First-principles data

| Compound | System | Theory | Remark | Bader charge of the Al atom [e] | Summed ligand Bader charge [e] | Outward relaxation of the Al atom [angstrom] | Minimum bond length of the Al atom to the surface [angstrom] | Residual coordination number of the Al atom to the surface |
|---|---|---|---|---|---|---|---|---|
| amorphous Al₂O₃ (7.2 F nm⁻²) | top Al atom (originally bonded to 2 O and 2 F) carrying 1 acac (the surface has 1 F fewer), A = 1.11 nm² per surface cell | r2SCAN+rVV10 | one patch of a glass that a learned potential made; the surface is metastable, as it has a lower form | 2.60 | -0.85 | -0.04 | 1.74 | 3 |
| α-AlF₃ (112̄0) | top Al atom (originally bonded to 5 F) carrying 3 Cl (the surface has 3 F fewer), A = 1.39 nm² per surface cell | r2SCAN+rVV10 | a state may be metastable | 2.55 | -2.41 | 0.21 | 1.77 | 2 |